Ta at the [1-210](10-13) STGB in hcp Ru (tilt axis [1-210], boundary plane (10-13)), segregation site: most open Ru, boundary area per solute atom = 0.67 nm² | r²SCAN (remark: this method missed its lab check) | segregation energy from a substitutional site in bulk Ru (negative if bound) -0.58 eV